PBEsol predicts that NbCuAl (#107) has a density of states within about 0.2 eV of the Fermi energy of 0.438 states/eV per atom and a mean magnitude of the group velocity on the Fermi surface of 4.680 10⁵ m/s.
HSE06 predicts that RbKCuAuCl2Br4 (#119) has a mixing enthalpy with respect to I4/mmm Rb2CuAuCl2Br4 and I4/mmm K2CuAuCl2Br4 of 0.316 meV/atom.
HSE06 gives TiNiCu4Al2 (#47) a density of states within about 0.4 eV of the Fermi energy of 0.398 states/eV per atom.
PBEsol predicts that VPO5 (P4/nmm) has a bulk modulus B of 56 GPa.
MGGAC predicts that the (110) surface of Ca2YAg (P4mm) (12.9 Å film) has a WF of 2.98 eV.
MACE-MPA-0 (machine-learned potential) predicts that La8Pd2Se2S3O (#12) has a ΔE_f of -1.79 eV per atom.
r2SCAN gives the (010) surface of MoRuGe4 (P21/m) (5.2 Å film) a density of states within about 0.2 eV of the Fermi energy of 0.453 states/eV per atom.
HSE06 gives Ba substituting for Ca (Ba_Ca) in Ca2AgGa6Sn (#21) (1 out of 6) (remark: doubtful: it includes the strain energy of another functional's geometry) an energy of substitution of -0.39 eV.
HSE06 gives Sc2IrCoGa4 (#38) (remark: doubtful: it includes the strain energy of another functional's geometry) a ΔE_f of -0.63 eV per atom.
HSE06 predicts that the (100) Zr2BN surface (#63) (thickness t = 8.3 Å) (remark: doubtful: it includes the strain energy of another functional's geometry) has a surface energy of 2.80 J/m².
HISS gives the (10-10) surface of NiCu5 (P-3m1) (8.7 Å film) (remark: doubtful) a WF of 4.26 eV.
r2SCAN gives a neutral Sc-on-Au antisite in YScAuAg (F-43m) (32-atom cell) an avg. 1NN radial relaxation around the defect (+ outward, − inward) of 0.122 Å and a maximum host-atom displacement of 0.209 Å.
r2SCAN predicts that the (110) Pt3Ni7 surface (#25) (thickness t = 4.2 Å) has a total magnetic moment per atom of 0.77 μB/atom.
PBEsol predicts that HfTi3Ni4Ga2Bi2 (#5) (remark: doubtful) has a m_e* of 0.69 m_e.
HSE06 predicts that the (11-20) HgZnSSe surface (#160) (thickness t = 4.0 Å) has an IP of 6.38 eV.
r2SCAN gives Sr3Au6Zn3AlGa2 (F222) a ρ_calc of 9.289 g cm⁻³, an average nearest-neighbour interatomic distance of 2.748 Å, an a of 6.186 Å, a length of lattice vector b of 11.33 Å, a length of lattice vector c of 18.44 Å and an average bond length from Ga to its 4 closest atoms of 2.620 Å.
r2SCAN predicts that W substituting for Sc (W_Sc) in ScAg3Zn2 (#194) (1 out of 6) has a density of states within about 0.4 eV of the Fermi energy of 0.472 states/eV per atom.
TM gives Ti4CrAlC2 (P-6m2) a density of states within about 0.4 eV of the Fermi energy of 0.599 states/eV per atom, a spin polarization around the Fermi energy of 12.76 % and a maximum local spin moment of 2.667 μB.
PET-MAD-S 1.6 (machine-learned potential) predicts that a neutral vacancy on the Sc sublattice (V_Sc) in ScHf2Pt2 (#127) (30-atom supercell, elemental reference states) has an energy of formation of 2.26 eV.
HSE06 gives a neutral vacancy on the Sn sublattice (V_Sn) in Pd3Sn (#139) (palladium-rich, 32 atoms/cell) (remark: doubtful: it includes the strain energy of another functional's geometry) an energy of formation of 0.83 eV.
MACE-MPA-0 (machine-learned potential) gives the (110) MgSc2Pd3 surface (#123) (thickness t = 9.3 Å) a surface energy of 1.03 J/m².
r2SCAN predicts that Ca2Pt3InGa4 (#115) has an a of 4.229 Å and a length of lattice vector c of 10.94 Å.
PBEsol gives Sc3Fe2RuSi3 (#38) a reflectance R at λ = 589 nm of 51.43 %, an index of refraction at 589 nm of 4.011, an extinction coefficient κ (λ = 589 nm) of 2.815, an index of refraction at 193 nm of 1.776 and an extinction coefficient κ (λ = 193 nm) of 2.110.
PBEsol predicts that the (100) PdNi2 surface (#71) (thickness t = 5.2 Å) has an average nearest-neighbour interatomic distance of 2.445 Å, a slab thickness d between the centres of the outermost atoms of 3.912 Å and a smallest interatomic separation of 2.422 Å.